DFT results

Calculations on Y3InGa3AlN8 [Pm] (+2% uniaxial strain along [001]) with GGA-PBE yield an electron effective mass of 0.23 m_0.

Calculations on HfSSe [#12] (+2.4% shear strain between [010] and [100]) with optB86b-vdW yield an electron effective mass of 0.41 m_0.